First-principles data

Within DFT (PBE), Sn7Si (P3m1) is found to have a Voigt–Reuss–Hill shear modulus of 21.64 GPa, a modulus of elasticity (Hill average) of 54.83 GPa, an elastic stiffness constant C11 of 69.23 GPa, an elastic stiffness constant C12 of 27.39 GPa, an elastic stiffness constant C13 of 19.94 GPa and an elastic stiffness constant C33 of 79.62 GPa.

A 2D form of BiScSb2Se2Te4 was studied in DFT (PBE) (remark: doubtful), where its electron affinity equals 4.6 eV.